Calculated properties

When In substituting for Cd (next to 3 S and 1 Te) in MgCd2STe2 (P3m1) (1 in 8) is calculated with r²SCAN, the unit-cell parameter a is 4.488 Å, the c-axis length is 10.88 Å, the avg. dopant–NN distance (4 neighbors) is 2.783 Å and the ΔV<sub>atom</sub>/V<sub>atom</sub> is 1.231 %.
We ran HSE on a (1 0 0)-oriented surface of RhNiP (No. 129) (t<sub>film</sub> = 6.9 Å) (remark: doubtful: it includes the strain energy of another functional's geometry) and found that its γ<sub>surf</sub> is 1.9 J/m^2.